DFT results

Formula & System & Method & Remark & Piezoelectric strain constant d$_{33}$ [pm/V] & Piezoelectric strain constant d$_{31}$ [pm/V] & Piezoelectric strain constant d$_{15}$ [pm/V] & Effective piezoelectric coefficient d33,f of a clamped film along c [pm/V] \\
\hline
wurtzite GaN with 2.08% of the anions replaced by P & Ga$_{48}$PN$_{47}$ supercell, zero stress, monodomain & DFT-LDA & the same calculation in r2SCAN+rVV10 missed its lab check & 2.6 & -1.4 & -3.3 & 1.93 \\